RPBE predicts that P transport along the Σ9 (221) symmetric [1-10]-tilt grain boundary in face-centered cubic Cu (remark: the same calculation in r2SCAN missed its lab check) has a substitutional phosphorus energy relative to the most stable phosphorus state there of 0.00 eV, a substitutional phosphorus–copper vacancy pair energy relative to the most stable phosphorus state there of 0.31 eV and an energy of the P interstitial/interstitialcy relative to the lowest-energy P configuration there of 0.24 eV.